[HSE06] Ca2HfS2Se2 (I4/mmm): theoretical E_g (direct) = 1.127 eV
[MACE-MPA-0 (machine-learned potential)] Ti-Ir-Ni compound Ti4IrNi3 (R-3m): volume per atom = 14.1 A^3/atom
[r2SCAN] V5ZnC2 (Immm): mass density = 6.333 g/cm3, avg. NN distance r_NN = 2.155 Å, a-axis lattice constant = 3.077 Å, unit-cell parameter b = 5.353 Å, unit-cell edge length c = 10.95 Å, avg. NN distance at the Zn site (12 neighbors) = 2.728 Å
[SevenNet-l3i5 (machine-learned potential)] Au3Ag4Cu2In3 (P3m1): volume per atom = 18.5 A^3/atom
[HSE06] Ca3In3Si2TaO14 (P321), in the Ca3Ga3Si2TaO14 lattice: theoretical E_g (direct) = 5.090 eV
[PBEsol] V4HfSiN2 (P-6m2): heat of formation = -0.81 eV/atom
[HSE06] tin zinc sulfide (SnZnS2) (P-3m1): theoretical band gap = 0.00 eV
[r2SCAN] hafnium platinum nickel germanide (Hf2PtNiGe2) (R3m), in the Ti2PtNiGe2 lattice: bulk modulus = 238 GPa
[HSE06] Ir-In compound Ir7In (Fm-3m) (remark: doubtful): electronic DOS in a window of about ±0.2 eV centered on the Fermi energy = 0.720 states/eV per atom
[LDA] Ga5P2As2Sb (R3m): volume per atom = 22.6 A^3/atom
[HSE06] Pb3SnS2Se2 (Pmm2), +1.5% strain along [100], no Poisson relaxation: theoretical E_g (direct) = 0.441 eV
[MS-B86bl] cubic tungsten trioxide, at a pressure of 5 GPa (remark: doubtful): electron effective mass m* = 0.24 m_0 [measured: WO3 (P21/c) at ambient pressure: electron mass = 0.9 m_e (298 K, approximate value)]
[TPSSh] H4SnNCl3 (R3), in the H4SnNBr3 lattice: theoretical band gap = 4.02 eV
[LDA] Sc-Au-Sn compound ScAuSn (P-62m) (remark: doubtful: it includes the strain energy of another functional's geometry): heat of formation = -0.68 eV/atom
[HSE06] Tm2O2Te (P-3m1) (remark: doubtful: the run may have ended in a false, metastable or unconverged electronic or spin state): net magnetic moment μ = 0.68 μB/atom
[PBEsol] cadmium scandium tin oxide (CdSc2SnO6) (R3), -0.5% uniaxial deformation along [0001]: volume per atom = 12.3 A^3/atom